With r²SCAN+rVV10, we obtain for C20H36Sn2 in P-1, No. 2 a H 1s-band center vs. VBM (occupied states) of -5.94 eV.

Experimentally, B (Pnnm) has a band gap of 2.1 eV (γ (orthorhombic)). With GW (G₀W₀@r²SCAN), we obtain for B in Pnnm a theoretical electronic band gap of 2.22 eV.

Calculations on Eu2CuGe4O12 in P-1, No. 2 with r²SCAN+U yield a μ_0M_s of 0.59 T.

Calculations on Mo3Se2S2 in P1 with r2SCAN meta-GGA yield a volume of 20.4 Å^3/atom.

Calculations on Ba2Ca2Sb2Se in I4/mmm, No. 139 with r²SCAN+rVV10 yield a modulus of rigidity (G) of 22.7 GPa, a Young's modulus of elasticity of 56.4 GPa, a ν of 0.24, a ρ_calc of 4.38 g/cm3, an incompressibility K of 36.6 GPa and a Ranganathan–Ostoja-Starzewski anisotropy index of 1.2.

Calculations on intermetallic Sr5Ca3 in Cmmm, No. 65 with r2SCAN meta-GGA yield a mean atoms-in-molecules (AIM) basin volume for Sr of 40.8 Å³ and a mean atoms-in-molecules (AIM) basin volume for Ca of 68.9 Å³.

With r²SCAN+rVV10, we obtain for Ba2GeSbAs in P21/m a reflectivity (450 nm) of 36 %, a reflectivity (550 nm) of 32 %, a reflectivity (633 nm) of 32 % and a reflectivity (650 nm) of 32 %.

With r²SCAN+U, we obtain for Cr3(PO4)2 in P-1 a modulus of rigidity (G) of 41.7 GPa, a Young's modulus of elasticity of 105 GPa, a ν of 0.26, a ρ_calc of 3.71 g/cm3, an incompressibility K of 55.2 GPa and a Ranganathan–Ostoja-Starzewski anisotropy index of 3.6.

With r2SCAN meta-GGA, we obtain for intermetallic Mg2PtIn8 in P4/mmm, No. 123 a CIE L* of 94, an a* (CIELAB colour) of 0.00, a CIELAB b* of 0.00 and a metric chroma C*ab of 0.00.

Calculations on intermetallic SrCa3Pd2 in C2/m, No. 12 with r²SCAN+rVV10 yield a real part of the dielectric constant at a wavelength of 633 nm of -7.3 and an Im(ε) at 633 nm of 7.8.

With r2SCAN meta-GGA, we obtain for intermetallic La2Cu3Au2 in C2/m, No. 12 an ε2^inter(0.5 eV) of 77, an ε2^inter(0.75 eV) of 60, an ε2^inter(1 eV) of 44, an ε2^inter(1.25 eV) of 31, an ε2^inter(1.5 eV) of 21 and an ε2^inter(2 eV) of 12.

With r2SCAN meta-GGA, we obtain for intermetallic Ta2NbRh in P4_2/mmc, No. 131 an ε2^inter(3 eV) of 18 and an ε2^inter(5 eV) of 10.

Calculations on intermetallic CaMg2Zn in P4/nmm, No. 129 with r2SCAN meta-GGA yield a mean net atomic charge of Ca from Bader analysis of 1.31 e, a mean net atomic charge of Mg from Bader analysis of 0.65 e and a mean net atomic charge of Zn from Bader analysis of -2.60 e.

With r²SCAN+rVV10, we obtain for Cs2MnSiSe4 in Fddd, No. 70 a theoretical electronic band gap of 2.37 eV.

With r2SCAN meta-GGA, we obtain for intermetallic Hf5Al in Cmmm, No. 65 a mean atoms-in-molecules (AIM) basin volume for Hf of 20.8 Å³ and a mean atoms-in-molecules (AIM) basin volume for Al of 22.2 Å³.

Calculations on intermetallic Hf3Ni12Sn in P4/mmm, No. 123 with r2SCAN meta-GGA yield an ε2^inter(0.5 eV) of 19, an ε2^inter(0.75 eV) of 21, an ε2^inter(1 eV) of 42, an ε2^inter(1.25 eV) of 41, an ε2^inter(1.5 eV) of 46 and an ε2^inter(2 eV) of 33.

Calculations on lacroixite (NaAl(PO4)F) with r²SCAN shifted to the HSE06 gap yield a direct optical absorption onset E_onset at 1 μm⁻¹ of 9.00 eV, a theoretical absorption onset energy minus bandgap of 1.25 eV, a direct optical absorption onset E_onset at 10 μm⁻¹ of 9.60 eV, an absorption coefficient at 589 nm from direct transitions of 0.00 per μm and an ideal PCE at 0.5 μm absorber thickness (direct transitions only) of 0.0 %.

Calculations on Ac(BH4)3 in Fm-3c, No. 226 with r2SCAN meta-GGA yield a volume of 13.7 Å^3/atom.

Calculations on the strontium palladium antimonide SrPd2Sb in R-3m, No. 166 with r2SCAN meta-GGA yield an ε2^inter(0.5 eV) of 2.3, an ε2^inter(0.75 eV) of 8.9, an ε2^inter(1 eV) of 15, an ε2^inter(1.25 eV) of 17, an ε2^inter(1.5 eV) of 11 and an ε2^inter(2 eV) of 11.

Calculations on TlHoF6 in R-3 with HSE06 hybrid DFT (remark: 4f levels left out) yield a theoretical electronic band gap of 6.10 eV.

With r2SCAN meta-GGA, we obtain for intermetallic Ca4Pd in I4_1/amd, No. 141 a shortest Ca–Pd bond length of 2.85 Å.

Calculations on K2SeF6 in P-3m1, No. 164 with r2SCAN meta-GGA yield a volume of 14.9 Å^3/atom.

Calculations on intermetallic Ni2IrZn4 in I4/mmm, No. 139 with r2SCAN meta-GGA yield a volume of 13.8 Å^3/atom.

Calculations on the titanium cobalt boride Ti2CoB2 in Cmmm, No. 65 with r2SCAN meta-GGA yield a mean net atomic charge of Ti from Bader analysis of 1.47 e, a mean net atomic charge of Co from Bader analysis of -0.83 e and a mean net atomic charge of B from Bader analysis of -1.06 e.

With r²SCAN+SOC, we obtain for KAg2AsCl6 in R3 a spin-orbit-induced spin splitting in the valence band of 0.00 meV, a conduction-band spin splitting of 16 meV and a spin-splitting strength α in the conduction band of 0.27 eV Å.

Calculations on the cesium neodymium niobium oxide CsNdNb2O7 in P4/mmm, No. 123 with r2SCAN meta-GGA yield a formation enthalpy of -3.06 eV per atom.

Calculations on Mg4CoZn in I4/mcm with r2SCAN meta-GGA yield an electronic DOS at the Fermi energy of 0.39 per eV per atom.

Calculations on intermetallic Ba3Ag8In3 in C2/m, No. 12 with r2SCAN meta-GGA yield a shortest Ag–In bond length of 2.76 Å, a closest Ag–Ag contact distance of 2.83 Å and a shortest Ba–Ag bond length of 3.24 Å.

Calculations on C14H14Cl2CuN2O in P21 with r²SCAN+rVV10 yield a principal component of the electric field gradient at the copper site of -15.0 ×10²¹ V/m², a copper electric field gradient (EFG) asymmetry parameter of 0.83, a Cu quadrupolar coupling magnitude of 80.0 MHz, a highest pure quadrupole resonance frequency of copper of 44.4 MHz, a principal component of the electric field gradient at the oxygen site of -13.4 ×10²¹ V/m² and an oxygen electric field gradient (EFG) asymmetry parameter of 0.53.

With r2SCAN meta-GGA, we obtain for the calcium mercury fluoride CaHg4F10 in I4/m, No. 87 an occupation n_5d per Hg atom of 9.9, a Hg 5d-band center vs. VBM (occupied states) of -3.25 eV, an occupation n_2p per F atom of 5.7 and a F 2p-band center vs. VBM (occupied states) of -2.04 eV.

Calculations on S2ICl in P-1, No. 2 with r²SCAN+rVV10 shifted to the HSE06 gap yield a theoretical absorption onset energy minus bandgap of 0.20 eV, a direct optical absorption onset E_onset at 10 μm⁻¹ of 2.90 eV, an absorption coefficient at 589 nm from direct transitions of 0.00 per μm and an ideal PCE at 0.5 μm absorber thickness (direct transitions only) of 16.2 %.

With r²SCAN+rVV10, we obtain for Cs2EuI2Cl2 in I4/mmm, No. 139 a principal component of the electric field gradient at the cesium site of 0.177 ×10²¹ V/m², a cesium electric field gradient (EFG) asymmetry parameter of 0.00, a Cs quadrupolar coupling magnitude of 0.015 MHz, a highest pure quadrupole resonance frequency of cesium of 0.003 MHz, a principal component of the electric field gradient at the europium site of 5.68 ×10²¹ V/m² and a europium electric field gradient (EFG) asymmetry parameter of 0.00.